Ca2TiO4 [I4/mmm]; HLE17; calculated band gap E_g: 2.00 eV
SnSiO4 [F-43m]; rigid-ion Morse (force field) (remark: without LO-TO splitting); maximum zone-center phonon frequency (no LO-TO splitting): 1030 cm⁻¹
NaLa2O3H [Immm]; hybrid DFT (HSE06); calculated smallest direct gap: 3.927 eV
Rb2LaBiS4 [P2/m], at a pressure of 1 GPa; DFT (r2SCAN); unit-cell edge length a: 7.283 angstrom; unit cell dimension b: 4.212 angstrom; c-axis length: 7.984 angstrom; calculated density: 4.605 g/cc; average distance from each atom to its closest neighbor: 2.976 angstrom
La2SiBr2 [P-3m1]; GW (G₀W₀@HSE06); calculated smallest direct gap: 0.854 eV
ZrRuCoGa [F-43m]; DFT (LDA); volume per atom: 13.9 Å^3/atom
SrRu2Ga5 [Immm]; DFT (PBEsol); calculated density: 7.293 g/cc; average distance from each atom to its closest neighbor: 2.557 angstrom; unit-cell edge length a: 3.915 angstrom; unit cell dimension b: 7.133 angstrom; c-axis length: 10.41 angstrom; Ru-site bond length averaged over the 7 nearest neighbours: 2.513 angstrom
Nb2Mn3Pd [P6_3/mmc]; DFT (PBEsol); volume per atom: 13.4 Å^3/atom